LDA predicts that the point defect Ga$_{In}$ (11-fold site) in In3 Pd2 in P$\bar{3}$m1, trigonal (1 in 27) has a density of states within about 0.4 eV of the Fermi level of 0.281 states/eV per atom.
HSE gives the point defect Sn$_{Nb}$ (site 1 of 4) in ordered Ta$_{0.5}$Nb$_{0.5}$N in P3m1, trigonal (25% Sn) a density of states within about 0.4 eV of the Fermi level of 0.283 states/eV per atom.
r²SCAN gives ordered Ba$_{0.75}$Sr$_{0.25}$Au in Im$\bar{3}$m, cubic a density of states within about 0.4 eV of the Fermi level of 0.721 states/eV per atom.
r²SCAN predicts that Al1 Ni5 in Cmmm, orthorhombic has a density of states within about 0.4 eV of the Fermi level of 0.855 states/eV per atom, a spin polarisation near the Fermi level of -52.91 % and a largest spin moment on one atom of 0.496 μB.
r²SCAN gives Al4 Ir3 Ru3 Ti2 in Imm2, orthorhombic a density of states within about 0.4 eV of the Fermi level of 0.248 states/eV per atom.
GGA-PBEsol gives Al5 Cu1 Fe1 La1 in C2, monoclinic a density of states within about 0.4 eV of the Fermi level of 0.534 states/eV per atom.
WC predicts that K1 Sc1 Te4 in P4/nbm, tetragonal has a density of states within about 0.4 eV of the Fermi level of 0.296 states/eV per atom.
r2SCAN-L gives Co1 Ru1 Si2 Sr2 in P$\bar{4}$m2, tetragonal a density of states within about 0.4 eV of the Fermi level of 0.586 states/eV per atom.